Computed values

Q: What does PBEsol, at the ground state's structure give for Sr2LaAlO5 (space group Ima2) (site: Sr2)?
A: The estimated depth of Ce³⁺'s 5d level below the conduction band is 0.86 eV.

Task: estimate the B3LYP result for Cu16Zn8ThGe7S32 (space group Cm).
Answer: computed band gap 1.7 eV

Task: estimate the DFT-r2SCAN result for interstitial H in ScMg5 (space group P-3m1).
Answer: change of the cell's net moment with one H atom added 0.00 μB

Task: estimate the DFT-HSE06 result for Sr2TiGeO6 (space group P4/mmm).
Answer: computed band gap 3.3 eV

Q: What does r²SCAN+rVV10 give for SrIrAl (space group P4/nmm)?
A: The shear modulus is 35 GPa and the Young's modulus is 84 GPa.

Q: What does DFT-r2SCAN give for RuOF2 (space group Cmmm)?
A: The formation energy is -1.6 eV per atom.

Task: estimate the DFT-r2SCAN result for the (211) surface of Lu4Rh7Ge6 (space group Im-3m).
Answer: surface energy 1.8 J/m²

Q: What does r²SCAN+rVV10 give for AgAlF8 (space group C2/m) (no spin)?
A: The volume is 13 Å³ per atom.